First-principles data

compound & symmetry & system & method & remark & result \\
\hline
intermetallic Hf2PdNi3Al2 & P3m1, no. 156 & - & mBEEF & - & density of states within about 0.4 eV of the Fermi level 0.543 states/eV per atom \\
niobium vanadium boride NbVB & I4/mmm, no. 139 & neutral boron vacancy, calculated in a cell of 30 atoms & HSEsol & - & density of states within about 0.4 eV of the Fermi level 0.379 states/eV per atom \\
hafnium germanide Hf2Ge & I4/mcm, no. 140 & indium incorporated on the hafnium sublattice, on 1 of 16 sublattice sites & vdW-DF3-opt2 & - & density of states within about 0.4 eV of the Fermi level 0.515 states/eV per atom \\
intermetallic Mg3LaAl8 & P3, no. 143 & neutral magnesium antisite on the aluminum site (site 1 of 4), calculated in a cell of 36 atoms & DFT (PBEsol) & - & density of states within about 0.4 eV of the Fermi level 0.428 states/eV per atom \\
Ni5Pt3GeSi3 & Pm, no. 6 & - & DFT (PBEsol) & - & density of states within about 0.4 eV of the Fermi level 0.254 states/eV per atom \\
intermetallic Co3Cu2 & Cm, no. 8 & neutral cobalt vacancy (site 5 of 6), calculated in a cell of 30 atoms & HSE06 hybrid DFT & doubtful: the run may have ended in a false, metastable or unconverged electronic or spin state & density of states within about 0.4 eV of the Fermi level 0.274 states/eV per atom; spin polarisation near the Fermi level -24.21 %; net spin moment of the cell 33.28 μB; largest spin moment on one atom 2.169 μB \\
Zn2AlIr6Nb3Ca3 & F222, no. 22 & - & r²SCAN-L & - & density of states within about 0.4 eV of the Fermi level 0.606 states/eV per atom \\
Pd16TaIn15 & Fm-3m & - & DFT (PBEsol) & - & density of states within about 0.4 eV of the Fermi level 0.432 states/eV per atom \\
NbWTe4 & P-3m1 & Ta substituting for W, 1 in 6 & DFT-LDA & - & density of states within about 0.4 eV of the Fermi level 0.591 states/eV per atom \\
Bi2TmO4Cl & P4/mmm, no. 123 & - & r2SCAN meta-GGA & - & density of states within about 0.4 eV of the Fermi level 0.347 states/eV per atom; spin polarisation near the Fermi level -99.97 %; largest spin moment on one atom 1.864 μB \\
iron germanide Fe3Ge & Pm-3m, no. 221 & molybdenum incorporated on the germanium sublattice, on 1 of 8 sublattice sites & DFT (PBEsol) & doubtful & density of states within about 0.4 eV of the Fermi level 0.949 states/eV per atom; spin polarisation near the Fermi level -44.87 %; net spin moment of the cell 47.26 μB; largest spin moment on one atom 2.158 μB \\
AuCuIn & I4mm & Ni substituting for Cu, 1 in 9 & r2SCAN meta-GGA & - & density of states within about 0.4 eV of the Fermi level 0.317 states/eV per atom \\
BaMnRhP2 & I-4m2 & neutral P vacancy, 25-atom cell & HSE06 hybrid DFT & - & density of states within about 0.4 eV of the Fermi level 0.421 states/eV per atom; spin polarisation near the Fermi level 15.01 %; net spin moment of the cell 15.9 μB; largest spin moment on one atom 3.906 μB \\
intermetallic Nb2VPd9 & P4/mmm, no. 123 & - & DFT (PBEsol) & - & density of states within about 0.4 eV of the Fermi level 0.948 states/eV per atom; spin polarisation near the Fermi level 48.00 %; largest spin moment on one atom 2.125 μB \\
yttrium iridium silicide YIrSi & Pnma, no. 62 & neutral iridium antisite on the yttrium site, calculated in a cell of 24 atoms & r²SCAN+D3(BJ)+SOC & - & density of states within about 0.4 eV of the Fermi level 0.332 states/eV per atom \\
intermetallic LaY2In3 & P4/mmm, no. 123 & - & BEEF-vdW & - & density of states within about 0.4 eV of the Fermi level 0.682 states/eV per atom \\
Sr2Pd4CuSi3 & P-4m2 & - & r2SCAN meta-GGA & - & density of states within about 0.4 eV of the Fermi level 0.484 states/eV per atom \\
CsCl-type PdSc & - & - & DFT (PBEsol) & - & density of states within about 0.4 eV of the Fermi level 0.710 states/eV per atom \\
strontium gold indium germanide Sr3AuIn3Ge2 & P31m, no. 157 & neutral strontium vacancy, calculated in a cell of 27 atoms & r2SCAN meta-GGA & - & density of states within about 0.4 eV of the Fermi level 0.346 states/eV per atom \\
Ag3Al5 & P2/m & neutral Al vacancy (next to 4 Ag and 8 Al), 32-atom cell & optB88-vdW & - & density of states within about 0.4 eV of the Fermi level 0.343 states/eV per atom \\
ZrNbCN & Pmm2 & Se substituting for N (next to 4 Nb and 2 Zr), 1 in 8 & MS-B86bl & - & density of states within about 0.4 eV of the Fermi level 0.273 states/eV per atom \\
Y6AsPSb4 & Cmmm & - & r²SCAN-L & - & density of states within about 0.4 eV of the Fermi level 0.111 states/eV per atom \\
magnesium palladium phosphide MgPd3P & P-1, no. 2 & neutral phosphorus antisite on the palladium site (site 1 of 3), calculated in a cell of 30 atoms & r²SCAN+rVV10 & - & density of states within about 0.4 eV of the Fermi level 0.374 states/eV per atom \\
Hf2NbMo3 & R-3m & neutral Nb-on-Mo antisite, 24-atom cell & DFT (PBEsol) & - & density of states within about 0.4 eV of the Fermi level 0.770 states/eV per atom \\
intermetallic CdYCu & P-62m, no. 189 & - & OFR2 & - & density of states within about 0.4 eV of the Fermi level 0.700 states/eV per atom \\
intermetallic IrCuAl2 & Cmme, no. 67 & lead incorporated on the iridium sublattice, with 25% lead & LAK & - & density of states within about 0.4 eV of the Fermi level 0.285 states/eV per atom \\
intermetallic Rh3In3Ga & R-3m, no. 166 & silver incorporated on the indium sublattice, with 8.33% silver & HSEsol & - & density of states within about 0.4 eV of the Fermi level 0.319 states/eV per atom \\
MoBaSbO6 & P312, no. 149 & - & SCAN & - & density of states within about 0.4 eV of the Fermi level 0.249 states/eV per atom \\
RuCo2CuAl4 & P4/mmm & neutral Co vacancy (site 1 of 2), 32-atom cell & DFT (PBEsol) & - & density of states within about 0.4 eV of the Fermi level 0.356 states/eV per atom \\
intermetallic SrLaAuIn & F-43m, no. 216 & - & vdW-DF2 & - & density of states within about 0.4 eV of the Fermi level 0.718 states/eV per atom \\
WSi4C5 & R3m, no. 160 & phosphorus incorporated on the carbon sublattice (site 1 of 5), with 6.67% phosphorus & r2SCAN meta-GGA & - & density of states within about 0.4 eV of the Fermi level 0.210 states/eV per atom \\
intermetallic Ru6Ta3Mo3Ni4 & Fmm2, no. 42 & - & r2SCAN meta-GGA & - & density of states within about 0.4 eV of the Fermi level 0.879 states/eV per atom; energy of mixing from Ru3Mo3Ni2 and Ru3Ta3Ni2 in the P4mm structure -27.62 meV/atom \\